With PET-MAD-S 1.6 (machine-learned potential), we obtain for WAgGa (P4/nmm) (remark: without LO-TO splitting) a maximum zone-center phonon frequency (no LO-TO splitting) of 201 cm⁻¹.
Calculations on Rb₃CuI₂ (Immm) with HSE06 yield a theoretical direct band gap of 2.722 eV.
With HSE06, we obtain for Zn6SeSTe4 (I222) (-0.8% biaxial strain in the (010) plane) a theoretical direct band gap of 1.328 eV, an E(ε) − E(0) of 1.057 meV atom⁻¹ and an average in-plane normal stress (+ tensile, − compressive) of -0.898 GPa.
With PET-OMAD-S (machine-learned potential), we obtain for GaAl2P3 (Immm) (remark: without LO-TO splitting) a maximum zone-center phonon frequency (no LO-TO splitting) of 311 cm⁻¹.
With HSE06, we obtain for CsCdAs (P4/nmm) a volume per atom of 32.4 Å³ per atom.
With r²SCAN, we obtain for BeGePAs (Cc) an average electron effective mass of 0.33 m₀.
With PBEsol, we obtain for B5N2P2As (I-4m2) (-2% uniaxial strain along [001]) an E(ε) − E(0) of 4.672 meV atom⁻¹ and a uniaxial stress (+ tensile, − compressive) of -7.640 GPa.
With LDA, we obtain for Cd₂HgZnSe₃S (Pmm2) (+2.4% biaxial strain in (001), no Poisson relaxation) an E(ε) − E(0) of 10.93 meV atom⁻¹ and an average in-plane normal stress (+ tensile, − compressive) of 2.810 GPa.
Calculations on In₃Al₃NP₅ (P3m1) (under 4.5 GPa pressure) with r²SCAN yield a volume change of -4.661 %.
Calculations on Ti2CN4 (P-3m1) with r²SCAN yield an average electron effective mass of 1.09 m₀.
With r²SCAN, we obtain for Ti₂CSn (R3̄m) a basal-plane ρλ of 9.861 10⁻¹⁶ Ω m² and a c-axis resistivity scaling figure of merit (ρ0λ) of 19.92 10⁻¹⁶ Ω m².
Experiment gives unstrained SiC (3C, F-43m) a smallest direct gap of 6.0 eV (298 K). Calculations on 27R-SiC (R3m) (-2% uniaxial strain along [0001]) with DD-r2SCANH yield a theoretical direct band gap of 4.564 eV.